According to transition-state theory on HSE06-D3(BJ)//r2SCAN+rVV10, the reaction O-H* + Hf(NMe2)4 → O-Hf(NMe2)3* + HNMe2 (Hf(NMe2)4 = tetrakis(dimethylamido)hafnium) at a full inhibitor layer of (3-aminopropyl)triethoxysilane (bound by APTES + H* → SiC7H18NO2* + C2H6O; 1.4 per nm²), less one molecule per cell, on a-SiO2 (4.1 OH/nm²) (in-plane cell area 1.45 nm², pressure of the gas 10 Pa) (remark: not checked against measurements; from a constrained structure, not a true saddle; one patch of a glass that a learned potential made; the slab has a lower form; with estimated vibrations) has a log10 of the site-normalised net rate (s⁻¹) at 150 °C, parallel reactions not considered of 4.1, a log10 of the site-normalised net rate (s⁻¹) at 250 °C, parallel reactions not considered of 4.0 and a log10 of the site-normalised net rate (s⁻¹) at 350 °C, parallel reactions not considered of 3.3.